Calculated properties

formula, space group, method, remark, total magnetic moment per atom [μ_B/atom]
Tb3Pt2In3, P-62m, r2SCAN, 4f moments left out, 0.00
Fe2Co3Ge, "P-3m1, No. 164", r2SCAN, -, 1.82
Ho5Sb4Se, "I4/m, No. 87", r²SCAN+rVV10, 4f moments left out, 0.00
BiNb3O9, P21/m, r2SCAN, -, 0.00
TiWN2, "Pnma, No. 62", r2SCAN, -, 0.00
LiDy2Ir2, "Immm, No. 71", r2SCAN, 4f moments left out, 0.00
Ti4Al3, "P6/mmm, No. 191", r2SCAN, -, 0.00
Rb4SCl2, "I41/amd, No. 141", r²SCAN+rVV10, -, 0.00
Ni4GeB, "C2/c, No. 15", r2SCAN, -, 0.00
ScSnO2, "R-3m, No. 166", r²SCAN+rVV10, -, 0.00
La2IrO6, "P21/c, No. 14", r2SCAN, -, 0.00
filled Ti2Ni-type Zr4Cu2O, -, r2SCAN, -, 0.18
Mn5Ga2Al, I4/mmm, r2SCAN, -, 0.00
Cs3Ca2F7, "I4/mmm, No. 139", r²SCAN+rVV10, -, 0.00
ZrCoGe, "Pnma, No. 62", r2SCAN, -, 0.00
GaSe2, P-1, r2SCAN, -, 0.00
La2AlGe2, "Immm, No. 71", r2SCAN, -, 0.13
Hf3ZrO, "Cm, No. 8", r²SCAN+rVV10, -, 0.00
GeSb2Se4, "R3m, No. 160", r²SCAN+rVV10, -, 0.00
Li3Rh2Ga, Fddd, r2SCAN, -, 0.00
Zr7SiO16, P1, r2SCAN, -, 0.00
Ca3Ir(CN)3, "P63/m, No. 176", r2SCAN, -, 0.00
Pd5PtSi, "P4/mmm, No. 123", r2SCAN, -, 0.00
Mg4Cd2N, I41/amd, r2SCAN, -, 0.00